crystal	space group	system	functional	result
Ag-Cu-Al compound AgCu3Al6	P3m1	Hg_Al (site 2 of 6), 1 in every 18 substituted	DFT-LDA	density of states within about 0.4 eV of the Fermi level 0.298 states/eV per atom
Mg-La-Rh-Ag compound Mg4La2RhAg	Amm2	Ca_La (13-fold site), 1 in every 8 substituted	r²SCAN	lattice constant a 8.269 Å; lattice constant b 4.470 Å; lattice constant c 10.45 Å; mean distance from the doped site to its 13 nearest neighbours 3.424 Å; change in volume per atom -0.564 %
MgCdS2	R3m	(11-20) surface, 10.2 Å film	r²SCAN	surface energy 0.56 J/m2
Ti3Mo2C5	C2/m	-	optB88-vdW	theoretical band gap 0.00 eV